Computed values

crystalline TaAlC2 on amorphous HfO2 with 4.5 O/nm² between them; r2SCAN with HSE06 band edges (remark: a learned potential made the glass; doubtful); p-type Schottky barrier: 4.214 eV
a-Hf₀.₉Er₀.₁O₁.₉₅/GaN insulator-semiconductor interface; r2SCAN with hybrid band edges (remark: a learned potential made the glass; 4f levels left out); ΔE_v (GaN relative to Hf₀.₉Er₀.₁O₁.₉₅): 1.105 eV
crystalline Nb on amorphous HfO2 with 2 O/nm² between them; r2SCAN with HSE06 band edges (remark: a learned potential made the glass; doubtful); p-type Schottky barrier: 4.224 eV
a-Ga₀.₉In₀.₁O₁.₅/4H-SiC insulator-semiconductor interface; r2SCAN with hybrid band edges (remark: a learned potential made the glass); ΔE_v (4H-SiC relative to Ga₀.₉In₀.₁O₁.₅): 2.417 eV
largely disordered TaZn gate on a-HfO₂; r2SCAN with HSE06 band edges (remark: a learned potential made the glass; doubtful); p-type Schottky barrier: 4.191 eV
largely disordered Zn₃Zr gate on a-ZrO₂, with 4.5 O/nm² at the interface; r2SCAN with HSE06 band edges (remark: a learned potential made the glass; doubtful); p-type Schottky barrier: 4.095 eV
crystalline Ti₃Ir gate on a-HfO₂, with 7 O/nm² at the interface; r2SCAN with HSE06 band edges (remark: a learned potential made the glass; doubtful); p-type Schottky barrier: 4.027 eV
crystalline CuMo gate on a-HfSiO₄, with 2 O/nm² at the interface; r2SCAN with HSE06 band edges (remark: a learned potential made the glass; doubtful); p-type Schottky barrier: 3.957 eV
crystalline Ta3WC4 on amorphous HfSiO4; r2SCAN with HSE06 band edges (remark: a learned potential made the glass; doubtful); p-type Schottky barrier: 4.276 eV
amorphous Lu2O3 on Si(001); r2SCAN with dielectric-dependent hybrid r2SCAN band edges (remark: a learned potential made the glass; this method failed its lab check); ΔE_v (Si relative to Lu₂O₃): 2.89 eV; IPE threshold: 2.88 eV; vs experiment: the interface of Si with Lu2O3: valence band offset 3 eV (in size, film, XPS)
a-DyO₁.₀₉N₀.₂₇/GaN insulator-semiconductor interface; r2SCAN with hybrid band edges (remark: a learned potential made the glass; 4f levels left out); ΔE_v (GaN relative to DyO1.09N0.27): -0.439 eV
crystalline Mo₃WN₄ gate on a-HfO₂, with 7 O/nm² at the interface; r2SCAN with HSE06 band edges (remark: a learned potential made the glass; doubtful); p-type Schottky barrier: 2.704 eV